Calculated properties

Crystal, Space group, Case, Theory, DOS within ~0.2 eV of E_F [states/eV per atom]
Sc3TaCo4, P4/mmm, +1% biaxial strain in the (001) plane, TPSS, 0.955